Calculated properties

Within r2SCAN, Co<sub>4</sub>Rh<sub>5</sub>Be<sub>3</sub> (P4/mmm) is found to have a lowest zone-center optical phonon frequency of 64 cm⁻¹ and a highest Γ-point phonon frequency without LO–TO splitting of 460 cm⁻¹.